Computed values

According to PBE0-D3(BJ), the gas-phase reaction AlH3(OMe2) → AlH3 + Me2O has an Al-O bond distance to the departing ligand in the reactant complex of 1.982 Å, an overall Wiberg-Mayer bond order between the leaving ligand and the rest of the complex of 0.35, a relaxed stretching force constant of the bond being broken of 104 N/m, a net Bader charge on the leaving group in the reactant of -0.01 e and an unrelaxed electronic dissociation energy of 122 kJ/mol.
According to PBE0-D3(BJ), the gas-phase reaction AlCl2(OiPr) → AlCl2 + OiPr has an Al-O bond distance to the departing ligand in the reactant complex of 1.663 Å, an overall Wiberg-Mayer bond order between the leaving ligand and the rest of the complex of 0.83, a relaxed stretching force constant of the bond being broken of 435 N/m, a net Bader charge on the leaving group in the reactant of -0.82 e and an unrelaxed electronic dissociation energy of 466 kJ/mol.
At the PBE0-D3(BJ) level, the gas-phase reaction AlMe2(OiPr) → AlMe2 + OiPr shows an Al-O bond distance to the departing ligand in the reactant complex of 1.697 Å, an overall Wiberg-Mayer bond order between the leaving ligand and the rest of the complex of 0.82, a relaxed stretching force constant of the bond being broken of 389 N/m, a net Bader charge on the leaving group in the reactant of -0.85 e and an unrelaxed electronic dissociation energy of 486 kJ/mol.
According to PBE0-D3(BJ), the gas-phase reaction AlMe(OH)2 → AlMe(OH) + OH has an Al-O bond distance to the departing ligand in the reactant complex of 1.699 Å, an overall Wiberg-Mayer bond order between the leaving ligand and the rest of the complex of 0.79, a relaxed stretching force constant of the bond being broken of 392 N/m, a net Bader charge on the leaving group in the reactant of -0.85 e and an unrelaxed electronic dissociation energy of 530 kJ/mol.
At the PBE0-D3(BJ) level, the gas-phase reaction AlMe2(OPh) → AlMe2 + OPh shows an Al-O bond distance to the departing ligand in the reactant complex of 1.712 Å, an overall Wiberg-Mayer bond order between the leaving ligand and the rest of the complex of 0.74, a relaxed stretching force constant of the bond being broken of 353 N/m, a net Bader charge on the leaving group in the reactant of -0.86 e and an unrelaxed electronic dissociation energy of 442 kJ/mol.
According to PBE0-D3(BJ), the gas-phase reaction AlF3(OH2) → AlF3 + H2O has an Al-O bond distance to the departing ligand in the reactant complex of 1.935 Å, an overall Wiberg-Mayer bond order between the leaving ligand and the rest of the complex of 0.35, a relaxed stretching force constant of the bond being broken of 130 N/m, a net Bader charge on the leaving group in the reactant of 0.04 e and an unrelaxed electronic dissociation energy of 153 kJ/mol.
According to PBE0-D3(BJ), the gas-phase reaction Al(NMe2)(OH)2 → Al(NMe2)(OH) + OH has an Al-O bond distance to the departing ligand in the reactant complex of 1.695 Å, an overall Wiberg-Mayer bond order between the leaving ligand and the rest of the complex of 0.79, a relaxed stretching force constant of the bond being broken of 395 N/m, a net Bader charge on the leaving group in the reactant of -0.85 e and an unrelaxed electronic dissociation energy of 524 kJ/mol.
According to PBE0-D3(BJ), the gas-phase reaction AlMe2(OCH2CF3) → AlMe2 + OCH2CF3 has an Al-O bond distance to the departing ligand in the reactant complex of 1.714 Å, an overall Wiberg-Mayer bond order between the leaving ligand and the rest of the complex of 0.75, a relaxed stretching force constant of the bond being broken of 351 N/m, a net Bader charge on the leaving group in the reactant of -0.87 e and an unrelaxed electronic dissociation energy of 500 kJ/mol.
According to PBE0-D3(BJ), the gas-phase reaction Al(NMe2)2(OiPr) → Al(NMe2)2 + OiPr has an Al-O bond distance to the departing ligand in the reactant complex of 1.690 Å, an overall Wiberg-Mayer bond order between the leaving ligand and the rest of the complex of 0.79, a relaxed stretching force constant of the bond being broken of 382 N/m, a net Bader charge on the leaving group in the reactant of -0.85 e and an unrelaxed electronic dissociation energy of 477 kJ/mol.
According to PBE0-D3(BJ), the gas-phase reaction AlBr3(OMe2) → AlBr3 + Me2O has an Al-O bond distance to the departing ligand in the reactant complex of 1.920 Å, an overall Wiberg-Mayer bond order between the leaving ligand and the rest of the complex of 0.36, a relaxed stretching force constant of the bond being broken of 134 N/m, a net Bader charge on the leaving group in the reactant of -0.01 e and an unrelaxed electronic dissociation energy of 172 kJ/mol.
According to PBE0-D3(BJ), the gas-phase reaction AlH2(OSiMe3) → AlH2 + OSiMe3 has an Al-O bond distance to the departing ligand in the reactant complex of 1.676 Å, an overall Wiberg-Mayer bond order between the leaving ligand and the rest of the complex of 0.82, a relaxed stretching force constant of the bond being broken of 439 N/m, a net Bader charge on the leaving group in the reactant of -0.85 e and an unrelaxed electronic dissociation energy of 554 kJ/mol.
According to PBE0-D3(BJ), the gas-phase reaction AlCl2(OPh) → AlCl2 + OPh has an Al-O bond distance to the departing ligand in the reactant complex of 1.668 Å, an overall Wiberg-Mayer bond order between the leaving ligand and the rest of the complex of 0.76, a relaxed stretching force constant of the bond being broken of 422 N/m, a net Bader charge on the leaving group in the reactant of -0.84 e and an unrelaxed electronic dissociation energy of 415 kJ/mol.
At the PBE0-D3(BJ) level, the gas-phase reaction AlCl(OiPr)2 → AlCl(OiPr) + OiPr shows an Al-O bond distance to the departing ligand in the reactant complex of 1.674 Å, an overall Wiberg-Mayer bond order between the leaving ligand and the rest of the complex of 0.80, a relaxed stretching force constant of the bond being broken of 416 N/m, a net Bader charge on the leaving group in the reactant of -0.83 e and an unrelaxed electronic dissociation energy of 472 kJ/mol.
At the PBE0-D3(BJ) level, the gas-phase reaction AlMe3(OMe2) → AlMe3 + Me2O shows an Al-O bond distance to the departing ligand in the reactant complex of 2.023 Å, an overall Wiberg-Mayer bond order between the leaving ligand and the rest of the complex of 0.33, a relaxed stretching force constant of the bond being broken of 81 N/m, a net Bader charge on the leaving group in the reactant of -0.01 e and an unrelaxed electronic dissociation energy of 106 kJ/mol.